Task: estimate the DFT-r2SCAN result for Sn3Ti2O10(010) [Cmm2].
Answer: surface energy 0.94 J/m²

Task: estimate the DFT-r2SCAN result for Au2Ag6Pd3(1-12) [P-1].
Answer: surface energy 1.06 J/m²